We ran PBEsol on Hf2GeSiO8 (space group I-4, no. 82) ((001) plane strained biaxially by +0.8%) and found that its mean in-plane stress (negative in compression) is 4.042 GPa.

We ran PBEsol on WS3 (space group Pm-3m) (+4.5% biaxial strain in the (001) plane) and found that its mean in-plane stress (negative in compression) is 8.721 GPa.